DFT results

Formula & Case & Functional & Net moment [μB per atom] \\
\hline
TiVO4 & (110) slab, thickness ≈ 14 Å, indexed as {112} in the underlying tetragonal cell, S substituted for the outermost O & PBEsol & 0.1 \\